{"formula": "TiAu2", "sg": "I4/mmm", "case": "(001) facet, 16.9 Å thick layer", "xc": "DFT-LDA", "remark": "doubtful: it includes the strain energy of another functional's geometry", "surface formation energy [J/m²]": 2.14}
{"formula": "MgCd4Se2Te3", "sg": "I-4m2", "case": "(100) facet, 9.0 Å thick layer", "xc": "MACE-MPA-0 (machine-learned potential)", "surface formation energy [J/m²]": 0.21}
{"formula": "AlBN2", "sg": "P3m1", "case": "(11-20) facet, 5.7 Å thick layer", "xc": "r2SCAN meta-GGA", "surface formation energy [J/m²]": 0.20}
{"formula": "LiBGeO4", "sg": "I-4", "case": "(100) facet, 6.8 Å thick layer", "xc": "SevenNet-l3i5 (machine-learned potential)", "surface formation energy [J/m²]": 1.34}
{"formula": "t-Te", "case": "(0001) facet, 4.0 Å thick layer", "xc": "PBEsol+SOC", "remark": "doubtful: it includes the strain energy of another functional's geometry", "surface formation energy [J/m²]": 0.48}
{"formula": "TiGeSi", "sg": "F222", "case": "(110) facet, 8.4 Å thick layer", "xc": "DFT (PBEsol)", "surface formation energy [J/m²]": 2.13}
{"formula": "rutile-type SiO2", "case": "(110) facet, 14.8 Å thick layer", "xc": "r²SCAN+D4", "remark": "doubtful: it includes the strain energy of another functional's geometry", "surface formation energy [J/m²]": 1.69, "lab value": "SiO2 (amorphous): mean surface energy 0.259 J/m² (296 K, surface enthalpy, dried precipitated silica gel, heat of solution calorimetry)"}
{"formula": "InAlN2", "sg": "R3m", "case": "(11-20) facet, 5.0 Å thick layer", "xc": "PET-MAD-S 1.6 (machine-learned potential)", "surface formation energy [J/m²]": 1.72}